Computed values

galena (PbS) in Fm-3m, interstitial As; DD-RSH-CAM (remark: a lower state may be missing; spin-orbit coupling matters here, and is left out; this method missed its lab check); (+/-) level relative to the valence band maximum 0.35 eV; (+/-) level's depth below the conduction band minimum 0.24 eV